{"formula": "Yb2Fe12P7", "sg": "P-6", "xc": "DFT-r2SCAN", "states at Fermi level with spin-orbit coupling [per eV per atom]": 0.69}
{"formula": "PdCuAuAl", "sg": "F4̄3m", "xc": "DFT-r2SCAN", "states at Fermi level with spin-orbit coupling [per eV per atom]": 0.31}
{"formula": "Ba₃Ir₂Si₄", "sg": "C2/m", "xc": "DFT-r2SCAN", "states at Fermi level with spin-orbit coupling [per eV per atom]": 0.68}
{"formula": "ZrGeSb", "sg": "P4/nmm", "xc": "DFT-r2SCAN", "states at Fermi level with spin-orbit coupling [per eV per atom]": 0.32}